| formula | case | theory | remark | shortest distance to a surface Si atom [Å] | adhesion energy against the free cluster frozen in this shape (positive if bound) [eV] |
|---|---|---|---|---|---|
| a 4-atom Ni cluster on Si(111), with one CH3 on each top Si atom | lowest heaped or upright form | r2SCAN+rVV10 | an atom lies within the surface; the lowest form lies wholly beneath the top layer | 2.25 | 12.65 |